Calculated properties

formula & symmetry & system & method & computed energy band gap [eV] \\
\hline
C10H8Br2F2Sb2Ni & P-1 & on the lattice of C10H8Br2F2Sb2Pt & LDA & 0.00 \\